Calculated properties

cubic BN, Co_B, total magnetic moment 1 μB for q = +1 and 2 μB for q = 0 / HISS / mass-weighted atomic displacement between the relaxed +1 and 0 charge states: 0.77 amu^½ Å / peak atomic displacement for the +1/0 charge-state pair: 0.10 Å
ZnInGaO4 (R3m, #160), Cr_Zn, modeled as ordered, net defect charge +2 e, 2S = 2, defects at 1 × 10²⁶ m⁻³, scattering by free carriers omitted / r2SCAN + T-matrix and Boltzmann transport (remark: this method missed its lab check on dopants that give free carriers; the defect's scattering is probably a little low; leaves out scattering by the defect's spin or reorientation; the real, disordered material conducts heat much less well) / κ_ph(300 K) along c: 15.2 W/mK